Calculated properties

Crystal  Space group  Method  Theoretical smallest direct band-gap energy E_g,dir [eV]
Cs₃LaSb₂  Ibam  DFT-HSE06  1.52